r2SCAN+rVV10 gives Nb2Te2Se (space group #11) a compression modulus of 72 GPa. DFT (r2SCAN) predicts that NiSnP(010) (space group #14) (nonmagnetic calculation) has an E_surf of 1.05 J m⁻².